r2SCAN+U run on La5W2O12 [C2/m] finished: shear modulus G = 60 GPa, elastic modulus = 159 GPa
r²SCAN run on CoRh₂ [Cm] finished: shear modulus G = 111 GPa, elastic modulus = 289 GPa
r2SCAN+rVV10 run on Ca₅Te₇Y₂ [I4/mmm] finished: shear modulus G = 29 GPa, elastic modulus = 72 GPa
r²SCAN run on Ga₇N₆ [R3m] finished: shear modulus G = 101 GPa, elastic modulus = 253 GPa
GGA-PBEsol run on Al₃IrTa₂ [P6₃/mmc] finished: shear modulus G = 114 GPa, elastic modulus = 287 GPa
r2SCAN+rVV10 run on Rb4Bi4O11F [I4/mmm] finished: shear modulus G = 80 GPa, elastic modulus = 194 GPa
r²SCAN run on Lu₄O₁₄Sn₃Ti [R-3m] finished: shear modulus G = 106 GPa, elastic modulus = 270 GPa
GGA-PBEsol run on CuLi₂Sb [F-43m] finished: shear modulus G = 39 GPa, elastic modulus = 97 GPa
r²SCAN run on Y3Ga2Ge2 [Immm] finished: shear modulus G = 62 GPa, elastic modulus = 149 GPa
GGA-PBEsol run on Ca₂N₄Y₃ [R-3m] finished: shear modulus G = 33 GPa, elastic modulus = 87 GPa
r²SCAN run on MgSi16O32 [P2/m] finished: shear modulus G = 21 GPa, elastic modulus = 47 GPa
r²SCAN run on Ac₃Be₄NdO₁₀ [P1] finished: shear modulus G = 78 GPa, elastic modulus = 198 GPa
r²SCAN run on benitoite-type barium zirconium trisilicate finished: shear modulus G = 51 GPa, elastic modulus = 133 GPa
r²SCAN run on F₆HfHg [R-3] finished: shear modulus G = 10 GPa, elastic modulus = 22 GPa
r²SCAN run on MgO₇Pd₃ [R-3] finished: shear modulus G = 38 GPa, elastic modulus = 101 GPa
r2SCAN+D4 run on montroydite (HgO) [Pnma] finished: shear modulus G = 15 GPa, elastic modulus = 40 GPa
r2SCAN+rVV10 run on K3TaO4 [P2/c] finished: shear modulus G = 30 GPa, elastic modulus = 77 GPa
r²SCAN run on NbRu₂Ti [Pm-3m] finished: shear modulus G = 82 GPa, elastic modulus = 222 GPa
r²SCAN run on O₄V₃ [I-43m] finished: shear modulus G = 71 GPa, elastic modulus = 178 GPa
r2SCAN+U run on CuK₃O₂ [P4₂/mnm] finished: shear modulus G = 14 GPa, elastic modulus = 37 GPa
r²SCAN run on LiSc₃Se₄ [R-3m] finished: shear modulus G = 36 GPa, elastic modulus = 90 GPa
r2SCAN+rVV10 run on As₃Ca₂GaInPt [P-6m2] finished: shear modulus G = 33 GPa, elastic modulus = 85 GPa
r2SCAN+U run on HfO₃Ti₂ [P-6] finished: shear modulus G = 131 GPa, elastic modulus = 312 GPa
r²SCAN run on Nb₃W [Immm] finished: shear modulus G = 38 GPa, elastic modulus = 108 GPa
r²SCAN run on ordered ZnSb₁.₅As₀.₅ [P4₁] finished: shear modulus G = 26 GPa, elastic modulus = 67 GPa
r2SCAN+rVV10 run on pyrite-type platinum diantimonide [Pa-3] finished: shear modulus G = 73 GPa, elastic modulus = 182 GPa
r²SCAN run on LaSSe [Pnma] finished: shear modulus G = 41 GPa, elastic modulus = 103 GPa
r²SCAN run on Mo7N8 [P2/m] finished: shear modulus G = 202 GPa, elastic modulus = 497 GPa
r²SCAN run on β-CuPd finished: shear modulus G = 50 GPa, elastic modulus = 137 GPa
r2SCAN+rVV10 run on As₃Ga [R3m] finished: shear modulus G = 14 GPa, elastic modulus = 38 GPa
r²SCAN run on HgBe3I8 [Cc] finished: shear modulus G = 1 GPa, elastic modulus = 2 GPa
r²SCAN run on MoNbSi₄ [P4/mmm] finished: shear modulus G = 169 GPa, elastic modulus = 395 GPa